At the r2SCAN level, Ir₂O₂F₃ (space group #15) shows a mean Ir Bader volume of 12.8 Å³, a mean O Bader volume of 9.9 Å³ and a mean F Bader volume of 11.3 Å³.

At the r2SCAN level, Ti₂RhPd (space group #123) shows a CIELAB lightness L* of 76, a color coordinate a* of 3, a b* coordinate in CIELAB colour space of 2 and a C* (CIELAB color) of 4.

At the r2SCAN level, Ti₃Rh (space group #71) shows an electric field gradient Vzz at Rh of 6.67 ×10²¹ V/m² and an asymmetry parameter of the electric field gradient at Rh of 0.38.

At the r2SCAN+rVV10 level, Cs₂PbSn₂Se₄ (space group #12) shows a calculated smallest direct gap including spin–orbit coupling (SOC) of 0.98 eV.

According to r2SCAN, TiNbSb (space group #139) (remark: metallic, and in good metals electrons carry most of the heat) has a B/G of 2.82, a vl of 4.71 km s⁻¹, a S-wave velocity VS of 2.31 km s⁻¹, an average sound velocity of 2.59 km s⁻¹, a Debye temperature θD of 286 K and a κph,min of 0.71 W/m-K.

At the r2SCAN level, Sr2CuGaO3S (space group P4/nmm) shows a bulk modulus of 104 GPa.

According to r2SCAN+rVV10, rhenium trichloride (space group #166) has an ab-plane hole mass of 14 m_e.

At the r2SCAN level, Ca₂NiIr₃As₄ (space group #115) shows a C_abs/V of a small sphere in water (400–700 nm) of 24 μm²/μm³ and a C_abs/V of a small sphere in water (700–1350 nm) of 6.6 μm²/μm³.

At the r2SCAN level, K₂CaPuO₆ (space group #225) shows a calculated band gap of 0.66 eV.

At the r2SCAN+rVV10 level, C₁₈H₁₆N₂O₂ (space group #30) shows an average volume per atom of 8.7 Å³ per atom.

At the r2SCAN + SOC level, C₁₂H₁₂Br₂N₄O₃ (space group #4) shows a valence-band spin-splitting energy of 8 meV and a conduction-band spin splitting Δc of 0.00 meV.

According to r2SCAN, Ca₂Y₂Pd₃ (space group #166) has an Y 4d PDOS per atom integrated over occupied states of 2.1, a centroid of the occupied Y 4d PDOS (EF = 0) of -2.22 eV, a Pd 4d PDOS per atom integrated over occupied states of 9.4 and a centroid of the occupied Pd 4d PDOS (EF = 0) of -3.30 eV.

At the r2SCAN level, Ti₃AuCN (space group #164) shows a second-order elastic constant C11 of 367 GPa, a second-order elastic constant C12 of 114 GPa, a second-order elastic constant C13 of 124 GPa, a second-order elastic constant C33 of 354 GPa, a second-order elastic constant C44 of 76.4 GPa and a second-order elastic constant C14 of -4.5 GPa.

According to r2SCAN, CdGe₅Br₁₂ (space group #12) has an Eg (r2SCAN, no SOC) of 2.57 eV.

According to r2SCAN+rVV10, C₁₆H₁₁BrI₂Te (space group #2) has an average volume per atom of 13.7 Å³ per atom.

According to r2SCAN+rVV10, C₈H₄BrNO₃ (space group #33) has a c-axis hole effective mass of 3.6 m_e.

At the r2SCAN+rVV10 level, Ra₂TeF₂ (space group #139) shows an electron DOS effective mass of 0.70 m_e, an effective density of states in the conduction band at 300 K of 1.5e+19 cm^-3, an energy distance from the lowest conduction band to the next of 0.23 eV, a mh* of 0.88 m_e, a valence-band density-of-states effective mass of 6.9 m_e and a NV (300 K) of 4.6e+20 cm^-3.

According to r2SCAN, CaCu₂BS₄ (space group #121) has a Cu 3d PDOS per atom integrated over occupied states of 9.6, a centroid of the occupied Cu 3d PDOS (EF = 0) of -2.44 eV, a B 2p PDOS per atom integrated over occupied states of 2.3, a S 3p PDOS per atom integrated over occupied states of 4.8 and a centroid of the occupied S 3p PDOS (EF = 0) of -3.74 eV.

At the r2SCAN level, La5CoIn2 (space group Pbam) shows a second-order elastic constant C44 of 26.3 GPa, a second-order elastic constant C55 of 22.9 GPa and a second-order elastic constant C66 of 11.4 GPa.

At the r2SCAN+rVV10 shifted to the HSE06 gap level, Sr2PtBr8 (space group C2/m) shows a n∞ of 2.06, an ion-clamped dielectric constant of 4.25, an optical constant n at 589 nm of 2.27, a static electronic birefringence of 0.092, a Δn(589 nm) of 0.216 and a direct absorption onset at α = 1 μm⁻¹ of 2.42 eV.

At the r2SCAN level, Y₂Ru₂Ga (space group #71) shows an electric field gradient Vzz at Ga of 12.2 ×10²¹ V/m², an asymmetry parameter of the electric field gradient at Ga of 0.54, a Ga quadrupolar coupling magnitude of 50.3 MHz and a highest-frequency Ga NQR line of 26.3 MHz.

According to r2SCAN, triiron aluminide (space group #166) has an average QTAIM charge of Fe of -0.30 e and an average QTAIM charge of Al of 0.91 e.

According to r2SCAN, La₂Ni₄AlSi₃ (space group #115) has an electric field gradient Vzz at La of 6.32 ×10²¹ V/m², an asymmetry parameter of the electric field gradient at La of 0.29, a La quadrupolar coupling magnitude of 31.5 MHz, a highest-frequency La NQR line of 6.69 MHz, an electric field gradient Vzz at Al of -1.65 ×10²¹ V/m² and an asymmetry parameter of the electric field gradient at Al of 0.00.

According to r2SCAN+rVV10, SrYAuTe3 (space group Cmcm) has a formation enthalpy of -1.38 eV/atom.